Calculated properties

monoclinic HfO2 (P21/c), N on O's site next to Sn on Hf's site, charge +2, spin 1/2, on the O site with 3 Hf at a mean 2.08 Å, about C1 symmetry, nucleus: O with 3 Hf at 2.05 to 2.15 Å, 2.6 Å from the atom with the most spin by r2SCAN on HSE06 geometries -> net spin on the atom (in its Voronoi cell) 0.037 electrons
4H-silicon carbide (P6$_3$mc, hexagonal), iridium replacing silicon (IrSi), 4H polytype, charge -1, spin 1, on the hexagonal site of Si, about Cs symmetry, nucleus: Si with 4 C at 1.85 to 1.90 Å, 3.11 Å from the atom with the most spin, mean of 2 alike by PBEsol on HSE06 geometries (remark: the ground state is unsure) -> net spin on the atom (in its Voronoi cell) 0.044 electrons
HfSiO4 (I41/amd), La on Hf's site next to Y on Hf's site, charge 0, spin 1, about C1 symmetry, nucleus: La with 8 O at 2.29 to 2.48 Å, part of the defect, 4.84 Å from the atom with the most spin by HSE06 (remark: the defect's images may have set the spin's place) -> net spin on the atom (in its Voronoi cell) 0.017 electrons, net s spin on the atom (in its PAW sphere) 0.002 electrons, net p spin on the atom (in its PAW sphere) 0.018 electrons, net d spin on the atom (in its PAW sphere) -0.003 electrons, net f spin on the atom (in its PAW sphere) 0.002 electrons
silicon-I, complex of a substitutional tin dopant and a cobalt interstitial defect (Sn$_{Si}$–Co$_{i}$), charge +1, spin 1, about C2v symmetry, nucleus: Co with 9 Si at 2.40 to 2.77 Å and 1 Sn at 2.85 Å, part of the defect and with the most spin by PBEsol on HSE06 geometries -> net spin on the atom (in its Voronoi cell) 1.306 electrons
HZO (Pc, monoclinic), complex of tungsten replacing hafnium and a native oxygen interstitial (W$_{Hf}$–O$_{i}$), polar orthorhombic phase, Hf and Zr in alternate (001) planes, charge -2, spin 1, about C1 symmetry, nucleus: W with 7 O at 1.98 to 2.28 Å, part of the defect and with the most spin by r2SCAN on HSE06 geometries -> net spin on the atom (in its Voronoi cell) 1.488 electrons
monoclinic ZrO2 (P21/c), Ir on Zr's site, charge -2, spin 1/2, about C1 symmetry, nucleus: Zr with 7 O at 2.03 to 2.29 Å, 3.81 Å from the atom with the most spin by PBEsol on HSE06 geometries (remark: this charge is never the stable one) -> net spin on the atom (in its Voronoi cell) 0.009 electrons